Simulation summary

Crystal & Symmetry & Case & Method & Result \\
\hline
Sc₃HgGa₂ & P4/mmm & - & PET-OMAD-S (machine-learned potential) & bulk modulus 81 GPa \\
Nb₄Cu & Fmmm & - & PBEsol & density of states within about 0.2 eV of the Fermi level 0.884 states/eV per atom; shear modulus (Hill average) 55.35 GPa; Young's modulus (Hill average) 150.6 GPa; Poisson's ratio (Hill average) 0.360; longitudinal speed of sound in a polycrystal 5.354 km/s; transverse speed of sound in a polycrystal 2.505 km/s \\
Cd2AgZn & P4mm & on the lattice of Au2AgZn & AM05 & density of states within about 0.2 eV of the Fermi level 0.216 states/eV per atom \\
Si₃CGe₂ & I4̄m2 & - & HSE06 & formation energy 0.31 eV per atom \\
Pb2CdS2Se & Cm & - & mBEEF & formation energy -0.56 eV per atom \\
BaNiZnCl6 & P312 & - & PBEsol & shear modulus (Hill average) 13.94 GPa; Young's modulus (Hill average) 37.37 GPa; elastic constant C11 65.17 GPa; elastic constant C12 32.95 GPa; elastic constant C13 28.89 GPa; elastic constant C33 46.13 GPa \\
Al5N4 & R-3m & - & r2SCAN+D3(BJ)-ATM & volume 9.1 Å³ per atom \\
MgMnPt2 & Pmmm & at 3 GPa & r2SCAN & longest distance from Pt to its first shell of neighbours 2.919 Å; change in volume -1.839 % \\